Computed values

optB88-vdW gives cubic Laves phase Zn₂Hf a DOS near E_F (about ±0.4 eV) of 0.920 states/eV per atom.